Computed values

1. Pt-Ni-Sn compound PtNi5Sn2 (I4/mmm, no. 139), Pb_Sn, 1-in-8 replacement: r2SCAN+SOC (remark: doubtful: it includes the strain energy of another functional's geometry) energy of substitution 1.29 eV
2. Tl3PO4 (P63), Si substituting for P, 1 in 4: PET-OMat-S (machine-learned potential) energy of substitution 0.75 eV
3. hafnium trisulfide (HfS3) (P21/m, no. 11), Al_Hf, 1-in-8 replacement: HSE06+D3(BJ) (remark: doubtful: it includes the strain energy of another functional's geometry) energy of substitution 4.28 eV
4. In3GaAs4 (Cm), Al substituting for Ga (site 1 of 2), 1 in 6: MACE-MPA-0 (machine-learned potential) energy of substitution -0.23 eV
5. lanthanum iridium gallium silicide La2Ir4GaSi3 (C222, no. 21), Ca_La, 1-in-6 replacement: BEEF-vdW (remark: doubtful: it includes the strain energy of another functional's geometry) energy of substitution 0.76 eV
6. Sc3Te4 (P-1), I substituting for Te (4-fold site), 1 in 20: HSE06 (remark: doubtful: it includes the strain energy of another functional's geometry) energy of substitution 0.57 eV
7. V-Zn compound VZn7 (Fm-3m, no. 225), Cr_V, 1-in-4 replacement: MACE-MPA-0 (machine-learned potential) energy of substitution 0.32 eV
8. MgHg2STe2 (Cm, no. 8), P_Te (next to 3 Hg and 1 Mg), 1-in-12 replacement: r2SCAN energy of substitution 1.39 eV
9. Al7N2As5 (Cm, no. 8), Cd_Al (site 4 of 4), 1-in-14 replacement: LDA (remark: doubtful: it includes the strain energy of another functional's geometry) energy of substitution 1.58 eV
10. GaAlNP (Pmc21, no. 26), C_N, 1-in-8 replacement: r2SCAN energy of substitution 2.68 eV
11. CaF2-type cobalt disilicide, Ge_Co, 1-in-8 replacement: PBEsol energy of substitution 2.65 eV
12. Mn-Fe-Pd-Ni compound Mn2Fe4PdNi5 (P2/m, no. 10), Re_Mn, 1-in-4 replacement: HSE06 (remark: doubtful: it includes the strain energy of another functional's geometry) energy of substitution 0.85 eV
13. hafnium nitride (HfN) (P63/mmc, no. 194), Se_N, 1-in-24 replacement: MACE-MPA-0 (machine-learned potential) energy of substitution 4.47 eV
14. In4Ga4PSb7 (Pm), Si substituting for Ga (site 1 of 4), 1 in 8: HSE06 (remark: doubtful: it includes the strain energy of another functional's geometry) energy of substitution 1.62 eV
15. Ga7P3As3Sb (R3m), In substituting for Ga (site 5 of 7), 1 in 21: BEEF-vdW (remark: doubtful: it includes the strain energy of another functional's geometry) energy of substitution 0.28 eV
16. Mg2Zn4S3Se3 (Pm, no. 6), Cl_Se (site 3 of 3), 1-in-6 replacement: SevenNet-l3i5 (machine-learned potential) energy of substitution 0.00 eV